Calculated properties

With HSE06, we obtain for Si on C's site next to vanadium (V, which isn't a vacancy) on Si's site in 4H-SiC in P63mc (4H polytype, charge 0, spin 1/2, on the quasi-cubic site of C and the quasi-cubic site of Si, about C1 symmetry, nucleus: C with 3 Si at 1.86 to 1.90 Å and 1 V at 1.90 Å, 1.9 Å from the atom with the most spin) a carbon-13 contact hyperfine coupling of -18.3 MHz, a b(¹³C) (where A∥ = a + 2b) of -2.03 MHz, a net spin within the atom's Voronoi cell of -0.041 electrons, a s-orbital spin population in the atom's PAW sphere of -0.003 electrons and a local p-channel spin population (PAW-sphere projection) of -0.030 electrons.
With r2SCAN, we obtain for the Ca-Fe pair (Ca<sub>Ga</sub>–Fe<sub>Ga</sub>) in α-gallium mononitride (in its lowest form at each charge) (remark: not checked against measurements) an Ω<sub>rel</sub> at q = 0 of 10.1 Å3, a strain derivative of the formation energy in charge state 0 under tensile biaxial strain in the (001) plane of -236 meV/%, a dE_f/dε for uniaxial stress ∥ [100] (ε > 0 in tension, q = 0, min. over orientations) of -89 meV/% and a dE_f/dε for uniaxial stress ∥ [100] (ε > 0 in tension, q = 0, max. over orientations) of -75 meV/%.
Calculations on the N-S pair (N<sub>P</sub>–S<sub>P</sub>) in zinc-blende gallium monophosphide (charge 0, spin 1/2, about Cs symmetry, nucleus: Ga with 1 N at 2.03 Å and 3 P at 2.37 to 2.40 Å, 3.33 Å from the atom with the most spin) with DD-PBE0 on HSE06 geometries (remark: this charge is never the stable one) yield a net spin within the atom's Voronoi cell of 0.049 electrons.
Calculations on interstitial Li diffusion in Ti<sub>2</sub>AlC in No. 194 with RPBE on r2SCAN geometries (remark: not checked against measurements) yield an in-plane migration barrier, (001) plane of 0.44 eV, an upper-bound activation energy for migration in three dimensions of 4.35 eV and a dissolution energy of Li at the rate-limiting saddle point (reference: bulk lithium) of 1.55 eV.
With HSE06 on r2SCAN geometries, we obtain for an O atom (bonded to 2 Ga and 1 Zn at 1.88 to 1.99 Å) in amorphous gallium zinc oxide with an atomic Ga:Zn ratio of 2:1 (defect-free, quenched sample 7) (remark: such values missed their lab check; a learned potential made the glass) a C_Q (e²qQ/h) of ¹⁷O of 2.75 MHz.
Calculations on the reaction O-AlMeCl* + O3 → O-AlCl(OOOMe)* (oxidant's insertion; following O-H* + AlMe2Cl → O-AlMeCl* + CH4; the grafted Al is bonded to one O and two OH of the surface) on (0001)-oriented α-Al<sub>2</sub>O<sub>3</sub> with a hydroxylated surface, 15.3 bridge-bonded OH per nm² (1.37 nm² cell) with r2SCAN+rVV10 (remark: not checked against measurements; a barrierless path may exist; a higher saddle may lie on the way; its electronic state is in doubt; one determinant describes ozone poorly; the saddle covers only a later part of the step) yield an E<sub>a</sub> from the start of the path of 0.11 eV.
With HSE06, we obtain for a substitutional Fe atom in C (carbon) in No. 227 (charge +1, spin 1/2, about D2d symmetry, nucleus: C with 3 C at 1.51 Å and 1 Fe at 1.75 Å, 1.75 Å from the atom with the most spin, mean of 4 alike) a carbon-13 contact hyperfine coupling of -26.8 MHz, a b(¹³C) (where A∥ = a + 2b) of -4.09 MHz, a net spin within the atom's Voronoi cell of -0.056 electrons, a s-orbital spin population in the atom's PAW sphere of -0.005 electrons and a local p-channel spin population (PAW-sphere projection) of -0.046 electrons.
With r2SCAN on r2SCAN+rVV10 geometries, we obtain for the reaction Si-Si + H2S → Si-SH + H-Si of one molecule with one Si-Si bond in a-Si:H with C_H = 10 at.% (simulation cell: H<sub>12</sub>Si<sub>108</sub>) (mean over 3 typical bonds) (remark: barely checked against measurements; a learned potential made the glass; probably about 0.2 eV too low, to judge by coupled cluster on molecules; many such bonds gave no path; at some sites the attacked bond doesn't fully break; at some sites it includes the molecule's move from another atom, where it may react more easily) an activation energy E<sub>a</sub> from the lowest-energy pre-reaction state at the bond of 1.04 eV.
With r2SCAN+rVV10, we obtain for tetragonal (P42/nmc) Hf0.5Zr0.5O2 with Ca on 3.12% of the cation sites and Ta on 6.25% of the cation sites (stress-free, one quasi-random Zr15Hf14Ta2CaO64 cell) (remark: the tetragonal cell is distorted, and is tetragonal only on average) an effective coordination number of Ta of 5.5, a mean bond length at Ta sites of 1.972 Å, an effective coordination number of Hf of 6.7, a mean bond length at Hf sites of 2.135 Å, an effective coordination number of Zr of 6.9 and a mean bond length at Zr sites of 2.158 Å.
With harmonic transition-state theory on optB88-vdW//rev-vdW-DF2, we obtain for the reaction MoH2Cp2* → MoH2(cyclo[CCHCHCHCH])(Cp)* + H* on Si-terminated tetragonal MoSi2(112) precovered with 6.1 Cl per nm² (1.65 nm² cell) (remark: the same calculation in rev-vdW-DF2 missed its lab check on clean surfaces' barriers; the surface itself rearranges; includes a transfer of charge that depends on the cell, and is probably overstated; the layer rearranges into a higher form than its reference, and a lower one may exist; the search may have missed a lower arrangement of the layer; may include a further rebuilding of the surface; may be too fast, as any rise to the separated fragments isn't counted) a lg(k<sub>fwd</sub>/s⁻¹) at 200 °C of -6.5, a lg(k<sub>fwd</sub>/s⁻¹) at 300 °C of -3.3 and a lg(k<sub>fwd</sub>/s⁻¹) at 400 °C of -1.0.
With HSE06 on r2SCAN geometries, we obtain for an O atom (bonded to 2 Ga and 1 Zn; 2.93 Å from the defect) at interstitial H (charge -1; as a hydroxyl; nearest metals Ga at 2.3 Å, Zn at 2.4 Å, Zn at 2.7 Å, In at 2.8 Å and Ga at 2.8 Å) in amorphous mixed oxide of indium, gallium and zinc in the atomic proportions 1:3:2 (remark: such values missed their lab check; a learned potential made the glass; metals trap two of the electrons, and in HSE06 such forms are almost never as stable as charge +1; includes a lasting rearrangement of the glass) a C_Q (e²qQ/h) of ¹⁷O of 5.30 MHz.
With PBE0-D4//rev-vdW-DF2, we obtain for solid Pd(C11H11N2)(hfac) (C11H11N2 has SMILES Cc1cc(C)c(-c2ccccn2)[n-]1) (molecular crystal, space group P21/c, 4 formula units per primitive cell, an ordered model of a disordered crystal) (remark: the same calculation in rev-vdW-DF2 missed its lab check on differences between like compounds) a sublimation energy at 0 K without ZPE of 136.4 kJ/mol, a heat of sublimation at 298 K (approximated as static energy − 2RT) of 131.5 kJ/mol and a dispersion component (D4) of the static energy of sublimation of 156.0 kJ/mol.
With r2SCAN+rVV10, we obtain for rearranged bare monoclinic ZrO<sub>2</sub>(001) after adsorption of 8.4 HF/nm² (1.07 nm² cell) (remark: a rebuilt layer, which a real surface needn't reach) an energy of the highest occupied electronic state in the slab's upper half, with the vacuum level at zero of -7.90 eV and a lowest unoccupied state in the upper half of the slab, referenced to the vacuum level of -3.31 eV.
Calculations on ZrS<sub>2</sub> (zirconium disulphide) in No. 164 (1T polytype) with rev-vdW-DF2 yield a cell length a of 3.656 Å and a unit-cell edge length c of 5.821 Å. In the lab, it shows a = 3.662, c = 5.813 Å (octahedral coordination).
With LC-ωPBE-D3(BJ)/SMD//B3LYP-D4, we obtain for the aqueous oxidation of the Si-Sb bond of SiH2(OH)-SbH2 (a cluster model of antimony-doped silicon) by H2O2 with NH3 (3 further explicit waters, etchant at 1 mol/L, its parts already together, an alternative to the lowest path found, multistep oxidation) (remark: this method missed its lab check) a Gibbs free energy barrier at 25 °C (largest rise from the reactants or any preceding minimum) of 76.1 kJ/mol.
With one-shot HSE06 on r2SCAN+rVV10 orbitals and geometries, we obtain for a substrate-free ZrO<sub>2</sub> film with a thickness of 6 cation layers, cut parallel to the (001) plane of the polar Pca21 crystal (polar axis c, 1×2 cell, with 2 × (OH⁻ added on the positive face and H⁺ added on the negative face), doped with 1 La for Zr and 1 F for O per 53 Å² cell, dopants in the outermost cation layer at the polarization's negative face) (remark: not checked against measurements; sensitive to the arrangement of H; the k-mesh can miss a band edge) an ionisation potential at the positive polar surface of 7.50 eV, an IP (P⁻ surface) of 6.70 eV, an E<sub>vac</sub> − E<sub>CBM</sub> at the positive polar face of 2.22 eV, an electron affinity χ of the negatively poled surface of 1.42 eV and a calculated E<sub>g</sub> (counting any surface states) of 5.29 eV.
Calculations on a Zn atom (bonded to 4 O; to 5 O without the defect; 3.95 Å from the defect) at an O vacancy (charge +2; the missing O was bonded to 4 Zn; nearest metals Zn at 1.9 Å, Zn at 2.1 Å, Zn at 2.4 Å, Zn at 2.9 Å and Zn at 2.9 Å) in amorphous indium zinc oxide with an atomic In:Zn ratio of 1:3 with HSE06 on r2SCAN geometries (remark: such values missed their lab check; a learned potential made the glass) yield a ⁶⁷Zn C_Q of 14.8 MHz.
With r2SCAN, we obtain for an O atom (bonded to 2 Ga; to 3 Ga without the defect; 3.41 Å from the defect) at an O vacancy (charge 0; the missing O was bonded to 4 Ga; nearest metals Ga at 1.2 Å, Ga at 1.7 Å, Ga at 2.2 Å, Ga at 2.5 Å and Ga at 3.5 Å) in amorphous Ga2O3 (remark: not checked against measurements; a learned potential made the glass; with the core hole its sign may differ) a ΔE<sub>B</sub>(O 1s, initial state) with respect to the pristine-film O average of -0.36 eV and an initial-state oxygen 1s core-electron binding energy minus that of the same atom without the defect of -0.05 eV.
Calculations on the F-H pair (F<sub>O</sub>–H<sub>i</sub>) in cubic yttrium(III) oxide (charge -1, spin 1/2, about C1 symmetry, nucleus: Y with 6 O at 2.25 to 2.38 Å, 3.75 Å from the atom with the most spin) with HSE06 (remark: hardly checked against measurements for such a metal; the orbital term is left out, and may be large; the isotropic part lacks core polarization) yield a smallest-magnitude principal value of the ⁸⁹Y hyperfine tensor of -17.5 MHz, an yttrium-89 principal hyperfine coupling of intermediate magnitude of -18.4 MHz and a largest-magnitude principal value of the ⁸⁹Y hyperfine tensor of -26.0 MHz.
Calculations on the reaction O-Zr(NMe2)3* + H2O → O-Zr(NMe2)2(OH)* + HNMe2 (co-reactant's ligand exchange; following O-H* + Zr(NMe2)4 → O-Zr(NMe2)3* + HNMe2; the grafted Zr is bonded to one O and two OH of the surface) on hydroxylated h-La<sub>2</sub>O<sub>3</sub>(0001) with 10.0 OH/nm² (1.20 nm² cell) with r2SCAN+rVV10 (remark: this method missed its lab check on barriers; a higher saddle may lie on the way; the saddle covers only a later part of the step) yield an E<sub>a</sub> from the start of the path of 0.46 eV, an energy of the transition state above the separated reactants of -0.87 eV and an E<sub>a</sub>,overall incl. desorption (largest energy increase from any state to a later one) of 0.67 eV.
Calculations on the reaction O2* → 2 O* on Ru(0001) precovered with 5.9 CO per nm² (1.02 nm² cell) with RPBE//rev-vdW-DF2 (remark: any barrier to entering the layer is left out; no saddle, as the path falls straight to the products) yield an apparent barrier along the proposed path, referenced to the gas-phase reactant of -1.21 eV.
With harmonic transition-state theory on RPBE//rev-vdW-DF2, we obtain for the cleavage of CH<sub>3</sub>C(CH<sub>3</sub>)N* into CH<sub>3</sub>C(CH<sub>2</sub>)N* and H* on Al/Cu-terminated η2-CuAl(001) (setting with b shortest and a longest) a lg(k<sub>fwd</sub>/s⁻¹) at 200 °C of -0.9, a lg(k<sub>fwd</sub>/s⁻¹) at 300 °C of 1.3, a lg(k<sub>fwd</sub>/s⁻¹) at 400 °C of 2.8 and a log10 of the backward rate constant in site⁻¹ s⁻¹ at 300 °C and unit coverages of 4.0.
Calculations on the reaction Ti(CH3CH(CH3)O)4* + H* → Ti(CH3CH(CH3)O)3* + CH3CH(CH3)OH* on Si-terminated C54-TiSi2(111) with optB88-vdW//rev-vdW-DF2 (remark: this method puts whole depositions too far uphill) yield a ΔE of reaction with adsorbates at infinite separation of 0.92 eV.
Calculations on an In atom (bonded to 6 O; 3.08 Å from the defect) at interstitial H (charge +1; as a hydroxyl; nearest metals In at 2.7 Å, In at 2.8 Å, Zn at 2.8 Å, In at 2.9 Å and In at 3.1 Å) in amorphous indium zinc oxide with an atomic In:Zn ratio of 2:1 with HSE06 on r2SCAN geometries (remark: such values missed their lab check, which had only other elements; a learned potential made the glass) yield a ¹¹⁵In quadrupolar coupling constant C_Q of 217 MHz.